Task: estimate the transition-state theory on optB88-vdW//r2SCAN+rVV10 result for the reaction [C4H9S]* + Y(MeCp)3 → MeCp* + [C4H9S]Y(MeCp)2 (Y(MeCp)3 = tris(methylcyclopentadienyl)yttrium) at a full inhibitor layer of butanethiol (bound by BuSH → C4H9S* + ½ H2; 5.6 per nm²) on clean (100) surface of TiN (surface cell area 1.78 nm², p = 10 Pa) (remark: not checked against measurements; an inhibitor lifts off the surface, over an unknown barrier; from a constrained structure, not a true saddle; the reference layer relaxed to a lower form; with estimated vibrations).
Answer: log10 of the reaction probability per impingement at T = 250 °C -46.7

Q: What does transition-state theory on rev-vdW-DF2//r2SCAN+rVV10 give for the reaction [C6H12BO2]* + MoCl5 → Cl* + [C6H12BO2]MoCl4* at a full inhibitor layer of pinacolborane (bound by HBpin → BC6H12O2* + ½ H2; 2.6 per nm²) on clean Mo(110) (surface cell area 1.54 nm², p = 10 Pa) (remark: not checked against measurements; each molecule is taken to wait as the bound ion; from a constrained structure, not a true saddle; the top is only an upper limit; the top may be a constrained point on the way into the layer; with estimated vibrations)?
A: The log10 of the reaction probability per impingement at T = 400 °C is -2.5.

Q: What does transition-state theory on rev-vdW-DF2//r2SCAN+rVV10 give for the reaction C2H2N3* + H2O → triazole + OH* at a full inhibitor layer of 1,2,4-triazole (bound by triazole → C2H2N3* + ½ H2; 5.4 per nm²) on clean Cu(111) (surface cell area 1.48 nm², p = 10 Pa) (remark: r2SCAN+rVV10 missed its lab check on layers' densities and losses; an upper limit; from a constrained structure, not a true saddle; with estimated vibrations)?
A: The log10 of the reaction probability per impingement at T = 250 °C is -3.3.

Task: estimate the transition-state theory on rev-vdW-DF2//r2SCAN+rVV10 result for the reaction Mo(PhEt)2 → C16H19Mo* + H* (by C-H scission; Mo(PhEt)2 = bis(ethylbenzene)molybdenum) on clean C54-TiSi$_2$(001) surface (surface cell area 1.57 nm², p = 10 Pa) (remark: this method missed its lab check on sticking probabilities; a higher saddle may lie on the way; a structure isn't fully relaxed; crowded by its periodic images; the slab has a lower form).
Answer: log10 of the reaction probability per impingement at T = 250 °C 0.0

Task: estimate the transition-state theory on optB88-vdW//r2SCAN+rVV10 result for the reaction Ru(EtCp)* + H2 → RuH* + EtCpH on methylated amorphous SiO2 (a model of SiOCH), with 2.8 Si-CH3 and 1.4 OH per nm², carrying the product of O-H* + Ru(EtCp)(NC4H4) → O-Ru(EtCp)* + pyrrole (1.45 nm² cell, gas at 10 Pa) (remark: not checked against measurements; from a constrained structure, not a true saddle; one patch of a glass that a learned potential made; the reference surface relaxed to a lower form; the slab may have a lower form; with estimated vibrations).
Answer: log10 of the reaction probability per impingement at T = 250 °C -30.1

Q: What does transition-state theory on r2SCAN+rVV10 give for the reaction O-H* + MoCl5 → O-MoCl4* + HCl at a full inhibitor layer of acetylacetone (enol) (bound by Hacac + OH* → C5H7O2* + H2O; 3.3 per nm²) on a-HfO$_2$ with a surface OH coverage of 6.7 per nm² (surface cell area 1.19 nm², p = 10 Pa) (remark: not checked against measurements; from a constrained structure, not a true saddle; one patch of a glass that a learned potential made; with estimated vibrations)?
A: The log10 of the reaction probability per impingement at T = 400 °C is -6.5.

Task: estimate the transition-state theory on rev-vdW-DF2//r2SCAN+rVV10 result for the reaction C4H11O3Si* + H2O → Si(nBu)(OH)3 + OH* at a full inhibitor layer of butyltrihydroxysilane (bound by Si(nBu)(OH)3 → SiC4H11O3* + ½ H2; 5.1 per nm²) on clean Ru(0001) (surface cell area 1.57 nm², p = 10 Pa) (remark: r2SCAN+rVV10 missed its lab check on layers' densities and losses; a lower path may exist; an upper limit).
Answer: log10 of the reaction probability per impingement at T = 250 °C -9.7

Task: estimate the transition-state theory on optB88-vdW//r2SCAN+rVV10 result for the reaction O-H* + MoF6 → O-MoF5* + HF at a full inhibitor layer of acetic acid (bound by AcOH + OH* → C2H3O2* + H2O; 5.4 per nm²) on a-Al$_2$O$_3$ with a surface OH coverage of 7.2 per nm² (surface cell area 1.11 nm², p = 10 Pa) (remark: not checked against measurements; from a constrained structure, not a true saddle; its electronic state is in doubt; one patch of a glass that a learned potential made; the constraint may raise the top; the inhibitors move aside, over an unknown barrier; the reference layer relaxed to a lower form; the slab has a lower form; the true top may be higher; with estimated vibrations).
Answer: log10 of the reaction probability per impingement at T = 400 °C -22.5